Formula; Space group; Theory; Result; measured
BiBa₄Te₂Br; I4/mmm, No. 139; r2SCAN+rVV10 shifted to the HSE06 gap; "refractive index perpendicular to the c axis at 589 nm 2.78; refractive index along the c axis at 589 nm 2.65"; -
Ba₂SiP₄-oP56; -; r2SCAN+rVV10 shifted to the HSE06 gap; "index of refraction along a at a wavelength of 589 nm 3.32; n (E ∥ b, λ = 589 nm) 3.99; refractive index along the c axis at 589 nm 3.38"; -
SrPbCdO₄ (strontium lead cadmium oxide); P2/m, No. 10; r2SCAN shifted to the HSE06 gap; "refractive index n at 11° from [100] (λ = 589 nm) 2.27; n (E ∥ b, λ = 589 nm) 2.27; principal refractive index at 589 nm (axis inclined 10° to c) 2.32"; -
CaVP4O12; C2/c; r2SCAN+U shifted to the HSE06 gap; "refractive index at 589 nm for light polarized almost perpendicular to the bc plane 1.60; n (E ∥ b, λ = 589 nm) 1.61; principal refractive index at 589 nm (axis inclined 8° to c) 1.62"; -
Rb₃Sc₃HfS₈ (rubidium scandium hafnium sulfide); R3̄m, No. 166; r2SCAN+rVV10 shifted to the HSE06 gap; "refractive index perpendicular to the c axis at 589 nm 2.52; refractive index along the c axis at 589 nm 2.28"; -
Ba₃Zr₂MoO₉ (barium zirconium molybdenum oxide); C2/m, No. 12; r2SCAN+U shifted to the HSE06 gap; "principal refractive index at 589 nm (axis inclined 43° to c) 2.28; n (E ∥ b, λ = 589 nm) 2.32; refractive index n at 44° from [100] (λ = 589 nm) 2.32"; -
BaMg₂Sb₂ (barium magnesium antimonide); I4/mmm, No. 139; r2SCAN+rVV10 shifted to the HSE06 gap; "refractive index perpendicular to the c axis at 589 nm 3.60; refractive index along the c axis at 589 nm 4.95"; -
PtRuO₄ (platinum ruthenium oxide); P2₁/c, No. 14; r2SCAN shifted to the HSE06 gap; "principal refractive index at 589 nm (axis inclined 26° to c) 4.41; n (E ∥ b, λ = 589 nm) 4.50; refractive index n at 46° from [100] (λ = 589 nm) 5.01"; -
SbSe₂; C2/m, No. 12; r2SCAN+rVV10 shifted to the HSE06 gap; "refractive index at 589 nm normal to the ab plane 3.84; n (E ∥ b, λ = 589 nm) 5.02; index of refraction along a at a wavelength of 589 nm 5.61"; -
KMnBr2Cl; P4/mmm; r2SCAN+U+rVV10 shifted to the HSE06 gap; "refractive index perpendicular to the c axis at 589 nm 1.87; refractive index along the c axis at 589 nm 1.83"; -
ZrHSI; R3m, No. 160; r2SCAN+rVV10 shifted to the HSE06 gap; "refractive index perpendicular to the c axis at 589 nm 3.12; refractive index along the c axis at 589 nm 2.90"; -
KBiPdCl₆ (potassium bismuth palladium chloride); P312, No. 149; r2SCAN+rVV10 shifted to the HSE06 gap; "refractive index perpendicular to the c axis at 589 nm 1.98; refractive index along the c axis at 589 nm 1.92"; -
Sr₃Ti₂MoO₉ (strontium titanium molybdenum oxide); C2/m, No. 12; r2SCAN+U shifted to the HSE06 gap; "refractive index n at 34° from [100] (λ = 589 nm) 3.31; n (E ∥ b, λ = 589 nm) 3.35; principal refractive index at 589 nm (axis inclined 33° to c) 3.76"; -
Ba₃SiS₅; I4/mcm, No. 140; r2SCAN+rVV10 shifted to the HSE06 gap; "refractive index perpendicular to the c axis at 589 nm 2.29; refractive index along the c axis at 589 nm 2.30"; -
NbGdNaKO₅; P4/nmm, No. 129; r2SCAN shifted to the HSE06 gap; "refractive index perpendicular to the c axis at 589 nm 1.91; refractive index along the c axis at 589 nm 1.90"; -
UK₂O₂Se₂; C2/m, No. 12; r2SCAN shifted to the HSE06 gap + SOC; "refractive index n at 20° from [100] (λ = 589 nm) 2.00; principal refractive index at 589 nm (axis inclined 11° to c) 2.62; n (E ∥ b, λ = 589 nm) 3.19"; -
PbTiO₃ (lead titanium oxide); P2/c, No. 13; r2SCAN shifted to the HSE06 gap; "principal refractive index at 589 nm (axis inclined 24° to c) 2.07; n (E ∥ b, λ = 589 nm) 2.10; refractive index n at 40° from [100] (λ = 589 nm) 2.23"; PbTiO3 (P4mm): refractive index = 2.793 (at 488 nm, in the basal plane, 298 K)
Rb₃Pm₂TmSe₆ (rubidium promethium thulium selenide); C2/m, No. 12; r2SCAN+rVV10 shifted to the HSE06 gap; "refractive index at 589 nm normal to the ab plane 2.31; n (E ∥ b, λ = 589 nm) 2.47; index of refraction along a at a wavelength of 589 nm 2.47"; -
K4OBrCl; Cmcm; r2SCAN+rVV10 shifted to the HSE06 gap; "index of refraction along a at a wavelength of 589 nm 1.63; n (E ∥ b, λ = 589 nm) 1.64; refractive index along the c axis at 589 nm 1.63"; -
TlBi₂CrO₆ (thallium bismuth chromium oxide); R3, No. 146; r2SCAN+U shifted to the HSE06 gap; "refractive index perpendicular to the c axis at 589 nm 2.62; refractive index along the c axis at 589 nm 2.53"; -
Ca₆N₃I₂Br; P3̄m1, No. 164; r2SCAN shifted to the HSE06 gap; "refractive index perpendicular to the c axis at 589 nm 2.27; refractive index along the c axis at 589 nm 2.32"; -
Rb₂BiInTe₄ (rubidium bismuth indium telluride); I4̄2m, No. 121; r2SCAN+rVV10 shifted to the HSE06 gap; "refractive index perpendicular to the c axis at 589 nm 2.95; refractive index along the c axis at 589 nm 3.35"; -
Sr₂GeO₄; Pna2₁, No. 33; r2SCAN shifted to the HSE06 gap; "index of refraction along a at a wavelength of 589 nm 1.80; n (E ∥ b, λ = 589 nm) 1.78; refractive index along the c axis at 589 nm 1.79"; -
Cs₂Np₂SnSe₆ (cesium neptunium tin selenide); C2/m, No. 12; r2SCAN+rVV10 shifted to the HSE06 gap; "refractive index at 589 nm normal to the ab plane 2.40; n (E ∥ b, λ = 589 nm) 2.63; index of refraction along a at a wavelength of 589 nm 2.63"; -